La replacing Ga at the 180° (21-30) DW in wurtzite-phase GaN, an IDB* with a kink every 2½ cells, whose step moves those kinks, charge 0, one defect per 87 Å² of wall; r2SCAN+rVV10 (remark: not checked against measurements); trapping energy of the defect at the domain wall, positive if attractive: 0.175 eV; abs(ΔE) between the two domains: 0.000 eV
Cl in place of an interfacial Al atom in the Al3Sc(111)/Ru(0001) coincidence cell, one solute atom per 0.87 nm², matched at 3:13 surface cells, rotated by 16.1°, Ru strained by 2.7% and 2.7%; DFT-PBEsol (remark: the same calculation in r2SCAN missed its lab check; an idealized interface, with no sites tried inside the Ru; the two sides sheared, so it depends on the coverage; the conductor would break within itself first); Rice-Wang strengthening energy per solute atom (positive = strengthening, negative = embrittling), solute remaining on the Al3Sc surface: -1.92 eV
gaseous MoO2Cl(NEtMe), name: chloro(ethylmethylamido)dioxomolybdenum; B2GP-PLYP-D3(BJ)//ωB97X-D3(BJ) (remark: not checked against measurements); VIE: 9.44 eV; vertical electron affinity: 0.27 eV; adiabatic electron affinity Eea: 1.35 eV; anion VDE: 2.14 eV
the reaction HCOOH* → COOH* + H* on Mo(110) precovered with 7.1 F per nm², 1.12 nm² cell; harmonic transition-state theory on optB88-vdW//rev-vdW-DF2 (remark: the same calculation in rev-vdW-DF2 missed its lab check on clean surfaces' barriers; the barrier may be too high, as the path starts above the reactants' lowest state; the layer rearranges into a higher form than its reference, and a lower one may exist); 300 °C reverse rate constant per site at unit coverages, log10(k/s⁻¹): 6.7
the gas-phase dissociative electron attachment e⁻ + CuH(vtms) → CuH⁻ + SiMe3(vinyl), vtms: vinyltrimethylsilane; r2SCAN-D4//ωB97X-D3(BJ) (remark: not checked against measurements); 0 K thermochemical threshold energy: 0.96 eV
gas-phase reaction VCl4 + H2O → VCl3(OH) + HCl; CCSD(T)//PBE0-D3(BJ) (remark: not checked against measurements; the barrier from the reactants' complex may be much higher); enthalpy of activation, ΔH‡, at T = 298 K for a single step, with separated reactants as the zero of enthalpy: 42.3 kJ mol⁻¹
a-InGaZnO4 cooled at a rate of 3 × 10¹² K/s, Ga atom (bonded to 4 O at 1.81 to 1.92 Å), defect-free, quenched sample 1; HSE06 on r2SCAN geometries (remark: such values missed their lab check; a learned potential made the glass; the sign means little, as η is near 1); ⁷¹Ga quadrupole coupling constant (C_Q): 14.5 MHz
wurtzite aluminum nitride [P63mc, #186], vacant Al site, net spin 2 μB at charge +1 and 3 μB at charge 0; HISS (remark: may be a broken-symmetry spin state; such values missed their lab check); vertical luminescence energy for conduction-band electron capture, initial defect charge +1: 4.36 eV; vertical photoionisation energy for electron release from charge state 0: 5.72 eV; vertical PL energy, valence band hole captured by the defect at q = 0: 0.90 eV; vertical optical transition energy for hole ionization at q = +1: 2.26 eV
amorphous oxide of In and Zn in the atomic ratio 1:5, O atom (of those within 4 Å) whose 1s level changes most at interstitial H (charge -1); HSE06 on r2SCAN geometries (remark: such values missed their lab check; a learned potential made the glass; most sites probably have a lower form); site-averaged magnitude of C_Q for ¹⁷O (8 sites): 3.09 MHz; smallest magnitude of C_Q = e²qQ/h for ¹⁷O among 8 sites: 2.00 MHz; ¹⁷O NMR quadrupolar coupling magnitude abs(C_Q), highest of 8 sites: 5.74 MHz; 1σ variation over 8 sites in the unsigned ¹⁷O NMR quadrupolar coupling C_Q: 1.21 MHz
alpha-alumina, vacancy-mediated Si diffusion on the Al sublattice, path: the lowest for long-range travel within one plane, charge -2; DFT (r2SCAN) (remark: a rival form or path lies close; not checked against measurements); migration energy Em at ΔV/V0 = -1.5% (hydrostatic): 2.370 eV; migration energy Em at ΔV/V0 = +1.5% (hydrostatic): 2.153 eV; activation energy for migration under -2% biaxial strain in the (001) plane: 2.364 eV; activation energy for migration under +2% biaxial strain in the (001) plane: 2.059 eV; lowest migration barrier over all orientations with uniaxial stress along [100] giving -1% strain: 2.232 eV; lowest migration barrier over all orientations with uniaxial stress along [100] giving +1% strain: 2.168 eV
P in place of one Rh atom in the top plane of the stepped Rh(211) surface; r2SCAN+rVV10 on rescaled rev-vdW-DF2 geometries (remark: the same calculation in rev-vdW-DF2 missed its lab check on pure metals; the slab may have a lower magnetic state); substitution energy of P for Rh (P referenced to gas-phase PH3 minus 3/2 H2, Rh to solid Rh): -2.68 eV; segregation energy ΔE_seg referenced to a like site 4.5 Å beneath the surface (negative values favour this site): -2.44 eV
bare Cu(111) surface, RuO4 adsorbed on a full inhibitor layer of 1,2,4-triazole (bound by triazole → C2H2N3* + ½ H2; 5.4 per nm²), less one molecule per cell,, 1.48 nm² cell; optB88-vdW//r2SCAN+rVV10 (remark: not checked against measurements; the inhibitors move aside, over an unknown barrier); energy of molecular adsorption, with negative values meaning bound: -2.47 eV
free-standing (101) slab of polar orthorhombic (Pca21) HfO2 with 4 cation layers, polar axis c, bare; PBEsol on r2SCAN+rVV10 geometries (remark: not checked against measurements); parent-crystal ΔE vs. bulk monoclinic (P21/c): 60.0 meV per cation; E_vac at the face with positive polarisation charge referenced to E_vac at the face with negative polarisation charge: -1.05 eV
Hg3NbF6 [P-31m], r2SCAN structure; r2SCAN+SOC (remark: without dispersion, so weakly bound layers or chains may lie too far apart); (ρ₀λ)_a, constant mean free path: 16.5 ×10⁻¹⁶ Ω m²; ρλ along the c axis at constant λ: 91000 ×10⁻¹⁶ Ω m²; ratio λ/⟨σ⟩ of mean free path to direction-averaged conductivity (constant λ): 24.7 ×10⁻¹⁶ Ω m²
perovskite compound CaTiO3, (001) film at -2% biaxial strain, space group Pm; DFT-PBEsol (remark: not checked against measurements); lowest non-acoustic phonon frequency at the gamma point (20-atom cell, LO-TO splitting omitted): 124 cm-1; max. optical phonon freq. at Γ (20-atom cell, no NAC): 824 cm-1
bare TiN (100) substrate, O atom (bonded to H and C, and to Ti of the surface; donating an H bond to N) of intact adsorbed EtOH, coverage 0.86 per nm²; r2SCAN ΔSCF on r2SCAN+rVV10 geometries (remark: not checked against measurements; the hole is probably overscreened in this small cell); core-level O 1s binding-energy shift (relative to O bonded to H and C in gaseous EtOH, after adding the adsorbate-free surface's work function): -1.79 eV; final-state (screening) part of the O 1s shift (relative to O bonded to H and C in gaseous EtOH, after adding the adsorbate-free surface's work function): -2.90 eV